{"formula": "monoclinic gallium sesquioxide", "case": "F-Li pair (F_O–Li_Ga), charge 0, spin 1/2, on the Ga site with 4 O at a mean 1.84 Å and the O site with 3 Ga at a mean 1.91 Å, about C1 symmetry, nucleus: Ga with 4 O at 1.82 to 1.89 Å, 1.89 Å from the atom with the most spin", "xc": "DD-PBE0 on HSE06 geometries", "remark": "the sign means little, as η is near 1", "⁶⁹Ga quadrupole coupling constant [MHz]": -24.2}
{"formula": "wurtzite gallium mononitride", "sg": "P63mc", "case": "Li-P pair (Li_Ga–P_N), charge +1, spin 1/2, about C1 symmetry, nucleus: Ga with 4 N at 1.92 to 2.00 Å, 3.03 Å from the atom with the most spin", "xc": "DD-PBE0 on HSE06 geometries", "remark": "this charge is never the stable one", "⁶⁹Ga quadrupole coupling constant [MHz]": 21.2, "atomic spin population (Voronoi partitioning) [electrons]": 0.002}